La₄NTe₄ (P4̄3m, no. 215)
functional: r²SCAN+rVV10
net spin moment: 0.0 μB/atom

Na3HS (R-3c)
functional: rev-vdW-DF2
net spin moment: 0.0 μB/atom